Computed values

Calculations on one N2 molecule in vitreous Y2Si2O7 (at one cell's bottleneck, in a ring of 2 Y, 3 Si and 5 O atoms, centred 1.71 Å from the nearest atom of the undisturbed glass, closest contact N to O 2.18 Å) with r2SCAN on r2SCAN+rVV10 geometries (remark: not checked against measurements; a learned potential made the glass) yield a bottleneck energy of the easiest permeation path through the glass, relative to the permeant in vacuum of 2.80 eV and a migration energy E_m (deepest site to the peak of the lowest-barrier path across the glass) of 2.24 eV. Calculations on one Cl2 molecule in amorphous TiSi2O6 (at one cell's bottleneck, in a ring of 7 Si and 7 O atoms, centred 1.69 Å from the nearest atom of the undisturbed glass, closest contact Cl to O 2.75 Å) with rev-vdW-DF2 on r2SCAN+rVV10 geometries (remark: not checked against measurements; a learned potential made the glass; for the intact gas, which may also react with the glass) yield a bottleneck energy of the easiest permeation path through the glass, relative to the permeant in vacuum of 1.82 eV and a migration energy E_m (deepest site to the peak of the lowest-barrier path across the glass) of 2.44 eV. With PBE0-D3(BJ) on r2SCAN+rVV10 geometries, we obtain for one N2 molecule in amorphous Ga2O3 (remark: not checked against measurements; a learned potential made the glass; for the intact gas, which may also react with the glass; in some cells one of the path's saddles is unconfirmed, so the barrier may be too low, or a lower path may be missing, or the barrier is only a lower bound for its path) a median of E_TS − E_gas for permeation over 5 cells (TS: highest point of the easiest path through the glass, gas: free-gas reference state) of 4.47 eV and a median percolation barrier for diffusion through 5 glass cells, each measured from its deepest site of 3.73 eV.